DFT results

r²SCAN gives InGa$_2$SbAs$_2$ in Imm2 a volume of 26.6 Å³ per atom.